DFT results

* TiCoGe (space group P31m, trigonal): GGA-PBEsol density of states within about 0.4 eV of the Fermi level 0.788 states/eV per atom, spin polarisation near the Fermi level 1.75 %, largest spin moment on one atom 0.094 μB
* Cu$_{2}$C$_{3}$S$_{3}$ (space group P$\bar{1}$, triclinic): AM05 density of states within about 0.4 eV of the Fermi level 0.225 states/eV per atom
* AgAu3Cu2Sn2 (space group Pm): AM05 density of states within about 0.4 eV of the Fermi level 0.328 states/eV per atom
* Co$_{2}$AlSi$_{2}$ (space group P$\bar{3}$m1, trigonal), palladium replacing cobalt, 1 in 12: GGA-PBEsol density of states within about 0.4 eV of the Fermi level 0.288 states/eV per atom